DFT results

## ScTiRh intermetallic (space group P4/nmm, tetragonal), Au-for-Rh substitution, 1 in 8
r²SCAN results
density of states within about 0.4 eV of the Fermi level: 0.867 states/eV per atom